Calculated properties

RuCo2NiSi8 (space group No. 8), [010]–[001] shear strain: +2.25% by DFT-PBE => density of states within about 0.4 eV of the Fermi energy 0.365 states/eV per atom, strain-induced change in total energy 1.397 meV/atom, shear component of the stress tensor 1.417 GPa
Mg4ZnO5 (space group No. 166), (10-10) in-plane biaxial strain of +3% by DFT-PBE => electron effective mass 0.33 mₑ
Cd3CoSe2S2 (space group No. 38), without spin polarization by DFT-PBE => E − E(FM start) 619.8 meV per Co atom
Ge2SSe, free-standing 2D crystal by DFT-PBEsol => computed minimum vertical band gap 1.091 eV